Relaxed structures from a DFT study of these cases:
- interstitial Ar in Pd (Fm-3m)
- a neutral Pd vacancy in Pd (Fm-3m)
- Ar trapped at a vacancy in Pd (Fm-3m)
- Ar migration by the interstitial mechanism in Pd (Fm-3m); at rest Ar takes a site of Pd and pushes that atom out

They can include metastable forms, forms that only their symmetry keeps from distorting, and reference structures, such as a clean host or a free molecule. Many lattices were held, and may come from another functional. Learned potentials proposed many of the starting structures, and made any amorphous part.

A supercell (1 Ar and 108 Pd atoms), relaxed in r2SCAN:
109
Lattice="0 -11.7444 0 -11.7444 0 0 0 0 -11.7444" pbc="T T T"
Pd -7.832 -3.97 -11.742
Pd -9.93 -2.267 -11.719
Pd -5.735 -2.272 -11.719
Pd -3.945 0.001 -11.743
Ar -7.833 -9.822 -9.821
Pd -3.915 -9.78 -9.778
Pd -0.002 -9.778 -9.777
Pd -9.847 -7.754 -9.755
Pd -5.812 -7.75 -9.752
Pd -1.957 -7.828 -9.767
Pd -7.831 -5.897 -9.777
Pd -3.879 -5.857 -9.755
Pd -0.033 -5.858 -9.755
Pd -1.957 -3.933 -9.766
Pd -3.868 -2.011 -9.767
Pd -0.049 -2.013 -9.766
Pd -7.829 -1.913 -9.835
Pd -1.956 -0.004 -9.784
Pd -9.788 -3.973 -9.726
Pd -5.871 -3.974 -9.725
Pd -9.965 -0.081 -9.486
Pd -5.698 -0.082 -9.473
Pd -9.848 -9.756 -7.751
Pd -1.957 -9.768 -7.827
Pd -7.83 -7.793 -7.791
Pd -3.891 -7.812 -7.811
Pd -0.023 -7.813 -7.812
Pd -9.795 -5.872 -7.8
Pd -5.865 -5.871 -7.8
Pd -1.956 -5.873 -7.807
Pd -7.831 -3.932 -7.824
Pd -3.896 -3.937 -7.804
Pd -0.017 -3.937 -7.804
Pd -9.795 -2.039 -7.768
Pd -5.865 -2.041 -7.764
Pd -1.957 -1.99 -7.811
Pd -5.812 -9.754 -7.749
Pd -7.832 -0.067 -7.736
Pd -3.826 -0.011 -7.735
Pd -0.086 -0.012 -7.737
Pd -7.83 -9.779 -5.896
Pd -3.88 -9.756 -5.856
Pd -0.034 -9.756 -5.856
Pd -9.795 -7.802 -5.87
Pd -5.865 -7.8 -5.87
Pd -1.957 -7.808 -5.872
Pd -7.831 -5.86 -5.859
Pd -3.903 -5.868 -5.867
Pd -0.01 -5.868 -5.867
Pd -9.791 -3.943 -5.861
Pd -5.869 -3.944 -5.861
Pd -1.957 -3.93 -5.861
Pd -3.899 -2 -5.863
Pd -0.015 -1.999 -5.863
Pd -9.813 -0.014 -5.86
Pd -5.847 -0.014 -5.86
Pd -1.955 -0.011 -5.864
Pd -7.831 -2.001 -5.847
Pd -9.788 -9.728 -3.971
Pd -5.871 -9.726 -3.973
Pd -7.832 0.001 -3.968
Pd -3.839 -0.01 -3.998
Pd -0.073 -0.01 -3.996
Pd -1.957 -9.767 -3.932
Pd -7.831 -7.825 -3.931
Pd -3.897 -7.804 -3.936
Pd -0.017 -7.805 -3.936
Pd -9.791 -5.862 -3.942
Pd -5.869 -5.861 -3.943
Pd -1.957 -5.862 -3.929
Pd -7.83 -3.909 -3.908
Pd -3.902 -3.923 -3.922
Pd -0.013 -3.923 -3.922
Pd -9.79 -2.006 -3.944
Pd -5.87 -2.009 -3.948
Pd -1.957 -1.983 -3.913
Pd -9.929 -11.719 -2.263
Pd -5.733 -11.722 -2.275
Pd -3.868 -9.769 -2.01
Pd -0.049 -9.767 -2.012
Pd -9.795 -7.769 -2.038
Pd -5.865 -7.764 -2.041
Pd -1.957 -7.811 -1.988
Pd -3.899 -5.863 -1.998
Pd -0.015 -5.864 -1.998
Pd -7.831 -5.847 -2.001
Pd -9.79 -3.946 -2.006
Pd -5.87 -3.947 -2.007
Pd -1.957 -3.914 -1.982
Pd -3.907 -1.967 -1.966
Pd -0.009 -1.968 -1.967
Pd -1.957 -0.008 -1.959
Pd -7.828 -9.835 -1.912
Pd -7.828 -1.89 -1.889
Pd -9.964 -9.489 -0.082
Pd -5.696 -9.471 -0.081
Pd -7.832 -7.737 -0.066
Pd -1.957 -9.784 -0.003
Pd -3.825 -7.734 -0.01
Pd -0.085 -7.739 -0.011
Pd -9.813 -5.862 -0.013
Pd -5.847 -5.861 -0.013
Pd -1.955 -5.865 -0.01
Pd -3.84 -3.998 -0.008
Pd -0.073 -3.998 -0.009
Pd -1.956 -1.96 -0.007
Pd -11.707 0 0.001
Pd -8.977 -0.017 -0.012
Pd -6.644 -0.006 -0.011

A supercell (1 Ar and 108 Pd atoms), relaxed in r2SCAN:
109
Lattice="0 -11.7444 0 -11.7444 0 0 0 0 -11.7444" pbc="T T T"
Pd -11.742 -11.743 -11.741
Pd -7.859 -7.86 -11.705
Pd -7.848 -0.001 -11.743
Pd -7.248 -9.892 -9.892
Pd -5.749 -7.745 -9.852
Pd -9.894 -7.257 -9.892
Pd -7.748 -5.751 -9.852
Pd -3.915 -9.803 -9.801
Pd -0.3 -9.816 -9.816
Pd -2.011 -7.786 -9.788
Pd -3.897 -5.83 -9.8
Pd -0.155 -5.746 -9.775
Pd -9.803 -3.915 -9.801
Pd -5.83 -3.898 -9.8
Pd -2.009 -3.893 -9.794
Pd -7.785 -2.013 -9.788
Pd -3.892 -2.009 -9.794
Pd -0.064 -2.019 -9.794
Pd -9.819 -0.307 -9.816
Pd -5.745 -0.158 -9.775
Pd -2.017 -0.062 -9.794
Pd -9.608 -9.619 -9.61
Pd -7.86 -11.707 -7.859
Pd -11.707 -7.86 -7.857
Ar -7.864 -7.863 -7.866
Pd -2.011 -9.79 -7.785
Pd -3.929 -7.818 -7.816
Pd -1.983 -5.87 -7.801
Pd -5.825 -5.825 -7.818
Pd -7.818 -3.93 -7.816
Pd -3.903 -3.903 -7.805
Pd -0.054 -3.883 -7.799
Pd -9.789 -2.013 -7.783
Pd -5.87 -1.983 -7.8
Pd -1.964 -1.964 -7.809
Pd -3.882 -0.054 -7.799
Pd 0 -0.001 -7.846
Pd -5.75 -9.853 -7.744
Pd -9.853 -5.751 -7.746
Pd -9.893 -9.891 -7.249
Pd -1.983 -7.802 -5.869
Pd -3.914 -5.859 -5.857
Pd -0.05 -5.856 -5.854
Pd -5.859 -3.915 -5.857
Pd -1.977 -3.912 -5.854
Pd -7.802 -1.983 -5.868
Pd -3.912 -1.978 -5.854
Pd -0.033 -1.969 -5.857
Pd -5.856 -0.051 -5.854
Pd -1.969 -0.033 -5.857
Pd -3.897 -9.801 -5.829
Pd -5.825 -7.819 -5.824
Pd -7.819 -5.825 -5.824
Pd -9.801 -3.898 -5.829
Pd -7.746 -9.852 -5.749
Pd -0.157 -9.777 -5.743
Pd -9.852 -7.746 -5.749
Pd -9.776 -0.156 -5.744
Pd -9.802 -9.803 -3.914
Pd -5.83 -9.801 -3.896
Pd -2.009 -9.796 -3.891
Pd -7.817 -7.818 -3.928
Pd -3.903 -7.807 -3.901
Pd -0.054 -7.801 -3.881
Pd -5.859 -5.859 -3.913
Pd -1.978 -5.856 -3.911
Pd -9.801 -5.83 -3.895
Pd -7.807 -3.903 -3.901
Pd -3.915 -3.915 -3.913
Pd -0.036 -3.914 -3.912
Pd -9.795 -2.009 -3.891
Pd -5.856 -1.978 -3.91
Pd -1.972 -1.972 -3.909
Pd -7.801 -0.054 -3.881
Pd -3.914 -0.037 -3.912
Pd -0.033 -0.034 -3.903
Pd -7.786 -9.79 -2.01
Pd -3.892 -9.796 -2.008
Pd -0.063 -9.796 -2.016
Pd -9.789 -7.785 -2.01
Pd -5.87 -7.802 -1.981
Pd -1.964 -7.811 -1.963
Pd -7.803 -5.87 -1.981
Pd -3.912 -5.855 -1.976
Pd -0.033 -5.859 -1.968
Pd -9.795 -3.893 -2.007
Pd -5.855 -3.912 -1.976
Pd -1.972 -3.91 -1.97
Pd -7.811 -1.964 -1.962
Pd -3.91 -1.972 -1.97
Pd -0.029 -1.965 -1.964
Pd -9.796 -0.063 -2.015
Pd -5.859 -0.033 -1.968
Pd -1.965 -0.029 -1.964
Pd -9.819 -9.816 -0.301
Pd -5.744 -9.777 -0.156
Pd -9.777 -5.746 -0.153
Pd -2.017 -9.796 -0.061
Pd -3.882 -7.801 -0.053
Pd -7.801 -3.883 -0.052
Pd -9.796 -2.018 -0.062
Pd -0.002 -7.847 -0.001
Pd -5.856 -5.856 -0.049
Pd -1.969 -5.859 -0.032
Pd -3.914 -3.914 -0.035
Pd -0.034 -3.905 -0.032
Pd -5.859 -1.97 -0.032
Pd -1.965 -1.966 -0.027
Pd -3.904 -0.034 -0.032

A supercell (1 Ar and 108 Pd atoms), relaxed in r2SCAN:
109
Lattice="0 -11.7444 0 -11.7444 0 0 0 0 -11.7444" pbc="T T T"
Pd -7.216 -10.367 -9.792
Pd -3.934 -9.803 -9.787
Pd -0.037 -9.791 -9.786
Ar -8.829 -8.846 -9.786
Pd -5.847 -7.829 -9.787
Pd -1.942 -7.812 -9.787
Pd -10.354 -7.234 -9.783
Pd -3.903 -5.861 -9.787
Pd -7.83 -5.846 -9.787
Pd -0.289 -5.581 -9.791
Pd -9.803 -3.931 -9.787
Pd -5.86 -3.902 -9.787
Pd -2.036 -3.843 -9.786
Pd -3.833 -2.045 -9.787
Pd -0.016 -1.976 -9.787
Pd -7.812 -1.942 -9.787
Pd -5.571 -0.304 -9.782
Pd -9.791 -0.037 -9.787
Pd -1.976 -0.016 -9.786
Pd -1.97 -9.793 -7.82
Pd -3.904 -7.821 -7.821
Pd -5.852 -5.851 -7.824
Pd -1.99 -5.864 -7.782
Pd -7.821 -3.903 -7.82
Pd -3.919 -3.921 -7.798
Pd -0.009 -3.883 -7.781
Pd -9.794 -1.97 -7.82
Pd -5.864 -1.994 -7.778
Pd -1.956 -1.958 -7.799
Pd -3.88 -0.009 -7.778
Pd -0.026 -0.026 -7.825
Pd -9.872 -9.87 -7.652
Pd -5.811 -9.762 -7.724
Pd -0.056 -7.85 -7.737
Pd -7.755 -7.753 -7.667
Pd -9.764 -5.809 -7.724
Pd -7.851 -0.054 -7.739
Pd -3.91 -5.86 -5.856
Pd -5.86 -3.911 -5.855
Pd -1.965 -3.909 -5.855
Pd -3.908 -1.966 -5.855
Pd -0.014 -1.963 -5.856
Pd -1.963 -0.014 -5.856
Pd -7.818 -9.799 -5.837
Pd -3.893 -9.787 -5.839
Pd -0.047 -9.81 -5.812
Pd -9.8 -7.817 -5.838
Pd -5.83 -7.806 -5.812
Pd -1.976 -7.826 -5.843
Pd -0.016 -5.856 -5.849
Pd -7.807 -5.83 -5.813
Pd -9.788 -3.893 -5.839
Pd -7.827 -1.975 -5.842
Pd -9.81 -0.046 -5.812
Pd -5.857 -0.016 -5.85
Pd -9.795 -9.794 -3.915
Pd -5.858 -9.796 -3.914
Pd -1.969 -9.796 -3.915
Pd -7.825 -7.824 -3.915
Pd -3.902 -7.818 -3.915
Pd -0.014 -7.818 -3.915
Pd -9.797 -5.857 -3.915
Pd -1.962 -5.859 -3.914
Pd -5.849 -5.848 -3.914
Pd -7.819 -3.902 -3.915
Pd -3.908 -3.908 -3.914
Pd -0.014 -3.909 -3.914
Pd -9.797 -1.969 -3.915
Pd -5.859 -1.962 -3.915
Pd -1.966 -1.966 -3.914
Pd -7.819 -0.013 -3.914
Pd -3.909 -0.013 -3.915
Pd -0.026 -0.025 -3.915
Pd -7.818 -9.799 -1.991
Pd -3.892 -9.787 -1.991
Pd -0.047 -9.809 -2.017
Pd -9.8 -7.817 -1.991
Pd -5.83 -7.805 -2.017
Pd -1.975 -7.826 -1.986
Pd -3.911 -5.86 -1.974
Pd -0.016 -5.856 -1.979
Pd -7.807 -5.83 -2.016
Pd -9.788 -3.893 -1.99
Pd -5.861 -3.911 -1.973
Pd -1.966 -3.908 -1.974
Pd -7.827 -1.976 -1.988
Pd -3.909 -1.965 -1.973
Pd -0.014 -1.963 -1.973
Pd -9.811 -0.046 -2.018
Pd -5.856 -0.016 -1.98
Pd -1.963 -0.013 -1.972
Pd -9.872 -9.87 -0.177
Pd -7.756 -7.753 -0.162
Pd -5.809 -9.76 -0.109
Pd -0.054 -7.849 -0.09
Pd -9.765 -5.81 -0.102
Pd -0.009 -3.881 -0.05
Pd -7.853 -0.055 -0.094
Pd -1.97 -9.793 -0.009
Pd -3.903 -7.821 -0.008
Pd -5.852 -5.851 -0.006
Pd -1.992 -5.864 -0.049
Pd -7.822 -3.903 -0.009
Pd -3.919 -3.92 -0.031
Pd -9.794 -1.97 -0.009
Pd -5.864 -1.991 -0.049
Pd -1.956 -1.957 -0.03
Pd -3.883 -0.008 -0.049
Pd -0.026 -0.025 -0.004

A supercell (1 Ar and 107 Pd atoms), relaxed in r2SCAN:
108
Lattice="0 -11.7444 0 -11.7444 0 0 0 0 -11.7444" pbc="T T T"
Pd -7.817 -9.78 -9.78
Pd -3.928 -9.779 -9.779
Pd -9.779 -7.819 -9.78
Pd -5.873 -7.826 -9.781
Pd -1.966 -7.818 -9.78
Pd -7.825 -5.874 -9.78
Pd -3.92 -5.873 -9.781
Pd 0 -5.873 -9.785
Pd -9.778 -3.929 -9.779
Pd -5.872 -3.921 -9.781
Pd -1.966 -3.928 -9.78
Pd -7.817 -1.968 -9.779
Pd -3.927 -1.967 -9.78
Pd -5.872 -0.001 -9.785
Pd -0.002 -9.739 -9.74
Pd -0.001 -2.009 -9.738
Pd -9.737 -0.002 -9.739
Pd -2.009 -0.001 -9.739
Pd -9.78 -9.78 -7.819
Pd -5.873 -9.781 -7.826
Pd -1.966 -9.78 -7.818
Pd -7.826 -7.827 -7.826
Pd -3.92 -7.826 -7.826
Pd -0.001 -7.811 -7.811
Pd -9.78 -5.874 -7.826
Pd -5.872 -5.874 -7.826
Pd -1.965 -5.873 -7.826
Pd -7.825 -3.921 -7.826
Pd -3.92 -3.921 -7.826
Pd -0.001 -3.936 -7.81
Pd -9.779 -1.967 -7.818
Pd -5.872 -1.966 -7.826
Pd -1.967 -1.967 -7.818
Pd -7.81 -0.001 -7.811
Pd -3.936 -0.001 -7.81
Pd -0.001 -0.002 -7.836
Pd -7.826 -9.781 -5.874
Pd -3.92 -9.781 -5.873
Pd 0 -9.786 -5.873
Pd -9.78 -7.827 -5.873
Pd -5.872 -7.826 -5.873
Pd -1.965 -7.827 -5.873
Pd -7.825 -5.874 -5.873
Pd -3.919 -5.873 -5.873
Pd -0.001 -5.874 -5.874
Pd -9.78 -3.921 -5.874
Pd -5.872 -3.921 -5.873
Pd -1.965 -3.921 -5.873
Pd -7.825 -1.966 -5.873
Pd -3.92 -1.966 -5.873
Pd 0 -1.962 -5.873
Pd -9.785 -0.001 -5.873
Pd -5.873 -0.001 -5.874
Pd -1.961 -0.001 -5.873
Pd -9.779 -9.78 -3.928
Pd -5.872 -9.781 -3.921
Pd -1.966 -9.78 -3.928
Pd -7.826 -7.827 -3.921
Pd -3.919 -7.826 -3.92
Pd -0.001 -7.811 -3.936
Pd -9.78 -5.874 -3.921
Pd -5.872 -5.874 -3.92
Pd -1.965 -5.874 -3.92
Pd -7.825 -3.921 -3.921
Pd -3.919 -3.921 -3.92
Pd 0 -3.937 -3.937
Pd -9.778 -1.968 -3.929
Pd -5.872 -1.966 -3.921
Pd -1.966 -1.967 -3.929
Pd -7.809 -0.001 -3.937
Pd -3.936 -0.001 -3.937
Pd 0 -0.002 -3.912
Pd -7.816 -9.78 -1.968
Pd -3.928 -9.78 -1.967
Pd -0.001 -9.739 -2.009
Pd -9.779 -7.818 -1.967
Pd -5.872 -7.826 -1.966
Pd -1.966 -7.818 -1.966
Pd -7.825 -5.873 -1.966
Pd -3.919 -5.873 -1.966
Pd 0 -5.873 -1.961
Pd -9.778 -3.929 -1.968
Pd -5.872 -3.921 -1.966
Pd -1.966 -3.929 -1.967
Pd -7.816 -1.968 -1.968
Pd -3.928 -1.967 -1.967
Pd -0.001 -2.01 -2.011
Pd -9.736 -0.003 -2.011
Pd -5.872 -0.001 -1.962
Pd -2.01 -0.002 -2.011
Ar 0 -11.742 -0.006
Pd -5.872 -9.785 -0.001
Pd -9.735 -9.737 -0.002
Pd -2.011 -9.737 -0.002
Pd -7.809 -7.81 -0.001
Pd -3.936 -7.81 -0.001
Pd -0.001 -7.835 -0.001
Pd -9.785 -5.873 -0.001
Pd -5.873 -5.873 -0.001
Pd -1.96 -5.873 -0.001
Pd -7.809 -3.937 -0.001
Pd -3.935 -3.936 -0.001
Pd 0 -3.911 -0.001
Pd -9.737 -2.01 -0.002
Pd -5.872 -1.962 -0.001
Pd -2.008 -2.009 -0.003
Pd -7.833 -0.002 -0.001
Pd -3.911 -0.002 -0.001
